{"compound": "Sc3PdO", "space_group": "I4/mcm, no. 140", "method": "HISS", "computed band gap [eV]": 0.0}
{"compound": "AcHgO6I", "space_group": "P312, no. 149", "system": "+1% biaxial strain in the (10-10) plane", "method": "DD-RSH-CAM", "computed band gap [eV]": 4.7}
{"compound": "ZnPbF6", "space_group": "R-3, no. 148", "method": "MACE-MPA-0 (machine-learned potential)", "lowest optical phonon frequency at Γ (imaginary shown as negative) [cm⁻¹]": 103.3}
{"compound": "HgZnSSe", "space_group": "Cm", "method": "DFT-PBEsol", "conduction-band effective mass [m_0]": 0.04}
{"compound": "Au3BiS4", "space_group": "I-42m, no. 121", "method": "HISS", "remark": "without LO-TO splitting", "highest optical phonon frequency at Γ [cm⁻¹]": 275}
{"compound": "Ba2MgCu", "space_group": "R3m", "method": "HISS", "lowest optical phonon frequency at Γ (imaginary shown as negative) [cm⁻¹]": 40.73}
{"compound": "TaBSe", "space_group": "R-3m, no. 166", "method": "SevenNet-0 (machine-learned potential)", "remark": "doubtful: it includes the strain energy of another functional's geometry", "formation energy [eV/atom]": -0.7}
{"compound": "Zr2Pt2AlSb", "space_group": "I-42d", "method": "DFT-HSE06", "computed Eg^dir [eV]": 1.476}